DFT results

BLYP+U predicts that the (110) surface of ZnO [P42/mnm] (13.7 Å film) (remark: doubtful: it includes the strain energy of another functional's geometry) has a surface energy γ of 0.9 J m⁻².
SevenNet-0 (machine-learned potential) predicts that Al3InP4 [P-43m] has a transverse sound velocity vt of the polycrystalline aggregate of 3.321 km/s and a θD from the mean sound velocity of 394.4 K.
r²SCAN predicts that Al substituting for Mg in MgGa3 [P63/mmc] (1 in 6) (remark: doubtful) has a length of lattice vector c of 4.847 Å.
PET-OMAD-S (machine-learned potential) gives Hg5STe4 [Imm2] a bulk modulus B of 42 GPa.